Crystal, System, Method, Remark, IR band intensity per simulation cell (sum over both field directions parallel to the surface) [km/mol]
a-SiO2 (4.1 OH/nm²), "band of the antisymmetric Si-O stretch of OH bonded to Si (mixed with the Si-O stretch of O bonded to Hf and Si; 2 modes per cell) at the reacting site before the step O-H* + (O)2Hf(NEtMe)2* → (O)3Hf(NEtMe)* + HNEtMe (earlier: Hf(NEtMe)4 binds at O-H and loses NEtMe as HNEtMe, then the grafted group loses NEtMe as HNEtMe to another O-H), in-plane cell area of 1.5 nm²", DFT-PBEsol, "not checked against measurements; one small patch, and a learned potential made the glass; rough, from few k-points", 270